Calculated properties

We ran r²SCAN+rVV10 on monoclinic AcCN₂Cl (space group P2₁/m) and found that its bulk modulus is 79 GPa. When tetragonal Ti₄N₅ (space group I4/m) is calculated with DFT (r2SCAN), the bulk modulus is 237 GPa. When orthorhombic ZnAu₅Sc₆ (space group Cmmm) is calculated with DFT (r2SCAN), the bulk modulus is 108 GPa. We ran DFT (r2SCAN) on Hf5Au3 (space group P4/mmm) and found that its bulk modulus is 145 GPa. When Re3Ni (space group P63/mmc) is calculated with r²SCAN+rVV10, the bulk modulus is 367 GPa. When monoclinic Ru₁₆CuBa₇O₄₈ (space group Cm) is calculated with r²SCAN+U, the bulk modulus is 85 GPa. We ran DFT (r2SCAN) on orthorhombic RhSe₂ (space group Pnma) and found that its bulk modulus is 102 GPa. We ran DFT (r2SCAN) on monoclinic RhMg₃La (space group P2₁/m) and found that its bulk modulus is 49 GPa. When orthorhombic CuPdSr (space group Pnma) is calculated with DFT (r2SCAN), the bulk modulus is 61 GPa. We ran DFT (PBEsol) on hexagonal Sn₄Cu₈Sr₃ (space group P6₃mc) and found that its bulk modulus is 72 GPa. When monoclinic Ga₃PdCa₂ (space group Cm) is calculated with DFT (r2SCAN), the bulk modulus is 64 GPa. When orthorhombic Ru₂CeCP (space group Cmcm) is calculated with DFT (r2SCAN), the bulk modulus is 189 GPa.